Hf4Fe4Ge7 (I4/mmm)
functional: PBEsol with spin-orbit coupling in second variation
magnetic anisotropy energy density K from PBEsol: -0.277 MJ/m³
magnetic anisotropy energy per magnetic atom (PBEsol): -0.099 meV
orbital magnetic moment of the most magnetic atom (PBEsol): 0.085 Bohr magnetons